When a Cu adatom on Al(100) is calculated with GGA-PBEsol (remark: the same calculation in r2SCAN+rVV10 missed its lab check on metal adatoms), the atomic adsorption energy with respect to the isolated atom (negative means binding) is -4.006 eV. We ran rev-vdW-DF2 on complex of Ta_W and a nearby H adatom in unsupported monolayer 2H-WS2 (remark: the same atoms are lower as another defect; a lower bound, as the guest's own compounds aren't counted; not checked against measurements) and found that its neutral defect formation energy under W-rich conditions (Ta referenced to bcc Ta, H to H2 gas) is -0.05 eV and its neutral defect formation energy under S-rich conditions (Ta referenced to bcc Ta, H to H2 gas) is -2.54 eV.